{"compound": "Na2 O3 Si1", "space_group": "Cmc2₁", "method": "PBE", "G-modulus [GPa]": 35, "modulus of elasticity in tension [GPa]": 88}
{"compound": "MgSc₂S₄ thiospinel", "method": "r²SCAN", "G-modulus [GPa]": 29, "modulus of elasticity in tension [GPa]": 78}
{"compound": "ordered Zr₀.₅Ti₀.₅In", "space_group": "P4/mmm", "method": "r²SCAN", "G-modulus [GPa]": 56, "modulus of elasticity in tension [GPa]": 140}
{"compound": "B2 LaZn", "method": "r²SCAN", "G-modulus [GPa]": 27, "modulus of elasticity in tension [GPa]": 69}
{"compound": "Ga1 Zn2", "space_group": "P3̄m1", "method": "r²SCAN", "G-modulus [GPa]": 29, "modulus of elasticity in tension [GPa]": 77}
{"compound": "V3Ni", "space_group": "Pm-3n", "system": "no spin", "method": "r²SCAN", "G-modulus [GPa]": 103, "modulus of elasticity in tension [GPa]": 268}
{"compound": "B2 Os3 Tm1", "space_group": "P6/mmm", "method": "PBE", "G-modulus [GPa]": 129.9, "modulus of elasticity in tension [GPa]": 334}
{"compound": "In1 La2", "space_group": "P6₃/mmc", "method": "r²SCAN", "G-modulus [GPa]": 16, "modulus of elasticity in tension [GPa]": 43}
{"compound": "Ga3 Pt5", "space_group": "Pbam", "method": "PBE", "G-modulus [GPa]": 41.9, "modulus of elasticity in tension [GPa]": 117}
{"compound": "B1 Fe1 Mn1", "space_group": "P4/mbm", "system": "no spin", "method": "r²SCAN", "G-modulus [GPa]": 140, "modulus of elasticity in tension [GPa]": 371}
{"compound": "Tl1 Y3", "space_group": "Pm3̄m", "method": "r²SCAN", "G-modulus [GPa]": 28.6, "modulus of elasticity in tension [GPa]": 72}
{"compound": "ZrCrB4", "space_group": "Cmmm", "method": "PBE", "G-modulus [GPa]": 215, "modulus of elasticity in tension [GPa]": 503}
{"compound": "Ba1 Bi1 Cs1", "space_group": "Pnma", "method": "r2SCAN+rVV10", "G-modulus [GPa]": 7, "modulus of elasticity in tension [GPa]": 19}
{"compound": "F6 Mg1 Th1", "space_group": "R3̄", "system": "no spin", "method": "r2SCAN+rVV10", "G-modulus [GPa]": 19, "modulus of elasticity in tension [GPa]": 45}
{"compound": "Ce2 O6 Zr1", "space_group": "P2₁/m", "method": "r²SCAN", "G-modulus [GPa]": 71, "modulus of elasticity in tension [GPa]": 187}
{"compound": "Ga1 Sn1 Sr1", "space_group": "P6₃/mmc", "method": "r²SCAN", "G-modulus [GPa]": 30, "modulus of elasticity in tension [GPa]": 73}
{"compound": "Ba1 Cu2 O4", "space_group": "Fmmm", "method": "r²SCAN", "G-modulus [GPa]": 29, "modulus of elasticity in tension [GPa]": 77}
{"compound": "Mn2 Ni1 Si6", "space_group": "Cmmm", "system": "no spin", "method": "PBE", "G-modulus [GPa]": 109, "modulus of elasticity in tension [GPa]": 268}
{"compound": "B4 Co3 Re3 W2", "space_group": "Pm", "method": "r²SCAN", "G-modulus [GPa]": 161.2, "modulus of elasticity in tension [GPa]": 421}
{"compound": "Hf3 La2 N6", "space_group": "I4/mmm", "method": "r²SCAN", "G-modulus [GPa]": 57.4, "modulus of elasticity in tension [GPa]": 155}
{"compound": "MgAuScS3", "space_group": "R3m", "method": "r2SCAN+rVV10", "G-modulus [GPa]": 13, "modulus of elasticity in tension [GPa]": 36}
{"compound": "CrMnRuIn", "space_group": "F-43m", "method": "r²SCAN", "G-modulus [GPa]": 61, "modulus of elasticity in tension [GPa]": 159}
{"compound": "Ni2 P2 Zr1", "space_group": "I4/mmm", "method": "r²SCAN", "G-modulus [GPa]": 64.9, "modulus of elasticity in tension [GPa]": 175}
{"compound": "V2CP MAX phase", "space_group": "P63/mmc", "method": "r²SCAN", "G-modulus [GPa]": 163.8, "modulus of elasticity in tension [GPa]": 400}